Simulation summary

| crystal | space group | system | functional | density of states within about 0.4 eV of the Fermi level [states/eV per atom] |
|---|---|---|---|---|
| Al5 Cu1 W2 | P4/mmm, #123 | neutral Al on the Cu site, 32-atom cell | PBEsol | 0.243 |